crystal & space group & case & functional & mean atomic volume [Å3/atom] \\
\hline
MgZn4S3Se2 & R3m & +2.4% uniaxial strain along [1-100] & DFT-PBE & 22.3 \\